formula  symmetry  method  result
Co5Pt2  C2/m  r2SCAN  magnetic moment at the Pt site 0.37 μB
ZnRuFe2N  P4/mmm  r2SCAN  interband part of Im ε(ω) at a photon energy of 0.5 eV 50; interband part of Im ε(ω) at a photon energy of 0.75 eV 30; interband part of Im ε(ω) at a photon energy of 1 eV 30; interband part of Im ε(ω) at a photon energy of 1.25 eV 30; interband part of Im ε(ω) at a photon energy of 1.5 eV 27; interband part of Im ε(ω) at a photon energy of 2 eV 21
C11H17FN8O3  P-1  r²SCAN+rVV10  cell volume per atom 8.6 Å3/atom
CuTmEuS3  Cmcm  r2SCAN  electron density-of-states effective mass 0.82 m0; effective density of states in the conduction band at 300 K 1.9e+19 cm^-3; splitting between the lowest CB and the next like-spin CB 0.40 eV; E_CBM(opposite spin) − E_CBM 0.02 eV; density of states effective mass of holes 38 m0; 300 K effective density of valence-band states NV 5.9e+21 cm^-3